* α-gold monoselenide: HSE06 with spin-orbit coupling E_inv (HSE06, negative for inverted bands) 0.67 eV, SOC-included electronic gap at the HSE06 level 0.00 eV, HSE06 topologically non-trivial gap 0.00 eV